Calculated properties

Calculations on delta-hafnium mononitride(100) surface with the study of adsorption in BEEF-vdW (on RPBE's structures) yield a BEEF-vdW ensemble uncertainty in the H adsorption energy of 0.18 eV. With the study of adsorption in BEEF-vdW (on RPBE's structures), we obtain for CsMo$_{3}$S$_{3}$(10-10) surface in P6$_{3}$/m a BEEF-vdW ensemble uncertainty in the H adsorption energy of 0.15 eV, a BEEF-vdW ensemble uncertainty in the S adsorption energy of 0.12 eV and a spread of the difference between the H* and S* binding energies across the BEEF-vdW ensemble of 0.14 eV.